First-principles data

ScTiCo2, slab model of the (110) surface, about 8 Å thick, with yttrium in place of the outermost scandium by DFT-r2SCAN (remark: doubtful) -> magnetic moment per atom 0.15 Bohr magnetons per atom
Co3PtPd in R3m, no. 160, (11-20) surface plane, film 6.6 angstroms in thickness by optPBE-vdW -> magnetic moment per atom 1.23 Bohr magnetons per atom